GGA-PBE predicts that ordered In<sub>0.25</sub>Ga<sub>0.25</sub>Al<sub>0.5</sub>Sb (P-4m2, tetragonal) (under uniaxial strain of +1% in the [110] direction) (remark: doubtful: the gap is so narrow that the bands may be inverted) has an electron band mass of 0.02 m_0.
GGA-PBE predicts that Cd<sub>7</sub>S<sub>6</sub>Se (R3m, rhombohedral) ((0001) in-plane biaxial strain of -1.5%) has an electron band mass of 0.11 m_0.